Computed values

Task: estimate the HSE06 hybrid DFT result for Fe on Ga's site next to Li on Ga's site in wurtzite GaN in P63mc (charge 0, spin 5/2, about C1 symmetry, nucleus: Ga with 4 N at 1.93 to 1.95 Å, 5.54 Å from the atom with the most spin) (remark: the ground state is unsure; may be spin-contaminated).
Answer: ⁶⁹Ga quadrupole coupling constant 14.1 MHz, EFG asymmetry parameter η 0.28, N↑ − N↓ in the atom's Voronoi cell -0.006 electrons, PAW-sphere s spin population of the atom -0.006 electrons, PAW-sphere p spin population of the atom -0.011 electrons and d-orbital spin population in the atom's PAW sphere 0.009 electrons

Q: What does r2SCAN on HSE06 geometries give for the Li-Zn pair (Li$_{\mathrm{i}}$–Zn$_{\mathrm{Ga}}$) in beta-gallia (charge +2, spin 1, on the Ga site with 4 O at a mean 1.84 Å, about Cs symmetry, nucleus: Ga with 4 O at 1.83 to 1.86 Å, 3.25 Å from the atom with the most spin)?
A: The ⁶⁹Ga quadrupole coupling constant is -18.1 MHz and the N↑ − N↓ in the atom's Voronoi cell is -0.005 electrons.